First-principles data

[r²SCAN] IrCo3Ru (R3m): D(E) averaged from about 0.2 eV below to about 0.2 eV above EF = 1.024 states/eV per atom, spin polarisation near the Fermi level = -36.31 %, maximum spin magnetic moment on a single atom = 2.071 μB
[TM] Cd2Zr5C3 (#166): ΔHf = -0.70 eV per atom
[GGA-PBEsol] B2 TiRu (Pm-3m), -1.5% uniaxial strain along [111] (remark: doubtful: two programs disagree under PBEsol): index of refraction n for 589 nm light = 5.665, extinction coefficient k at 193 nm = 2.886
[MACE-MPA-0 (machine-learned potential)] YMn2Co2 (I4/mmm) (remark: not the ground state): isotropic shear modulus μ (Hill approximation) = 42.23 GPa, Young's modulus E in the Hill approximation = 107.6 GPa, single-crystal elastic constant C11 = 118.3 GPa, single-crystal elastic constant C12 = 54.29 GPa, single-crystal elastic constant C13 = 64.44 GPa, single-crystal elastic constant C33 = 112.8 GPa